Simulation summary

Compound	Case	Theory	Remark	Result
perovskite BaZrO3 with 1 In for Zr and 1 Ta for Zr in 8 formula units	lowest arrangement found, stress-free, space group P-1, pseudocubic axes a ≤ b ≤ c, single domain at 0 K and fixed strain	r2SCAN+rVV10 with PBEsol's Born charges and ε∞	this method missed its lab check; its symmetry isn't settled	isotropic average of the static dielectric tensor 50.0; εa(0) 53.1; static relative permittivity along the b axis 53.4; static dielectric constant along c 43.5
perovskite (SrZrO3)_8 containing 2 substitutional Sn at Zr positions	1 SQS cell, unstressed, sp. gr. P21/m, apc ≤ bpc ≤ cpc, monodomain, 0 K, const. strain	LDA	the same calculation in r2SCAN+rVV10 missed its lab check	isotropic average of the static dielectric tensor 26.6; εa(0) 29.3; static relative permittivity along the b axis 25.4; static dielectric constant along c 25.1
Pca2₁ Hf0.5Zr0.5O2 with Y on 6.25% and W on 3.12% of the cation sites	zero pressure, one Zr15Hf14Y2WO64 SQS	PBEsol	-	direction-averaged clamped-strain static permittivity 25.1; ε11^S (static, a = long axis) 21.9; static dielectric constant along b at fixed strain 27.9; ε33^S (static, polar axis c) 25.5
Pca2₁ HfO2 with Ba on 6.25% and Nb on 12.5% of the cation sites	zero pressure, one Hf26Nb4Ba2O64 SQS	r2SCAN	-	direction-averaged clamped-strain static permittivity 26.5; ε11^S (static, a = long axis) 23.2; static dielectric constant along b at fixed strain 29.5; ε33^S (static, polar axis c) 26.8
Pca2₁ HfO2 with 6.25% Mg on cation sites, compensated by vacancies on 3.12% of O sites	(001) film, -2% epitaxial strain, one Hf30Mg2O62 SQS supercell	r2SCAN	not checked against measurements	direction-averaged clamped-strain static permittivity 20.5; clamped out-of-plane dielectric constant of the film (static) 23.1; average high-frequency dielectric constant ε∞ 4.59; ε11^S (static, a = long axis) 17.8; static dielectric constant along b at fixed strain 20.5; ε33^S (static, polar axis c) 23.1
monoclinic Hf0.5Zr0.5O2, space group P21/c, with Ca on 3.12% and Ta on 6.25% of cation sites	zero pressure, one Zr15Hf14Ta2CaO64 SQS	PBEsol	-	direction-averaged clamped-strain static permittivity 19.9; lowest eigenvalue of the clamped static dielectric tensor 16.1; intermediate principal static dielectric constant at constant strain 20.7; largest principal static εr at constant strain 22.8